DFT results

Q: What does HSEsol give for In3NPAs (space group P3m1, no. 156) (4 GPa)?
A: The density of states within about 0.2 eV of the Fermi level is 0.077 states/eV per atom.